B$_8$ScV$_3$ in P6/mmm, no. 191, neutral B vacancy (Vac$_{\mathrm{B}}$) (site 2 of 2), 48 atoms per supercell, pure elements as reference by DFT-r2SCAN → formation energy 1.2 eV